Computed values

VAl12 (No. 204), neutral aluminum interstitial (Al_i), 52-atom simulation cell by LAK => DOS near E_F (about ±0.4 eV) 0.428 states/eV per atom